First-principles data

Q: What does GGA-PBEsol give for As_Nb in trigonal Nb₂C in P-3m1 (1 out of 18)?
A: The mean density of states in a window of roughly ±0.4 eV centred on E_F is 0.427 states/eV per atom.

Task: estimate the HSEsol result for Ni_Co in tetragonal Sn₂Co in I4/mcm (1 out of 8).
Answer: mean density of states in a window of roughly ±0.4 eV centred on E_F 0.321 states/eV per atom